First-principles data

Compound, System, Functional, Remark, Result
"wurtzite GaN alloyed with Ca and Ti at 8.33% and 8.33% of the cation sites, respectively", "film orientation (0001), biaxial strain +2%, one Ga40Ca4Ti4N48 SQS, switching path: uniform, via layered hexagonal", HSE06 on r2SCAN+rVV10 geometries, -, calculated band gap (at the transition state) 2.7 eV
a-GaZnO (Ga:Zn = 2:1), "O atom (bonded to 2 Ga and 1 Zn; 2.87 Å from the defect) at an O vacancy holding one H (charge +1; as H on metal; the missing O was bonded to 2 Ga and 1 Zn; nearest metals Ga at 1.7 Å, Zn at 2.0 Å, Ga at 2.5 Å, Zn at 2.9 Å and Ga at 3.1 Å)", r²SCAN, "not checked against measurements; a learned potential made the glass; includes a lasting rearrangement of the glass; without the cell's charged background, about 0.2 eV higher per unit of positive charge; with the core hole its sign may differ", initial-state O 1s binding-energy shift (relative to its element's mean in the defect-free film) -0.36 eV; initial-state O 1s binding-energy shift (relative to the same atom without the defect) -0.01 eV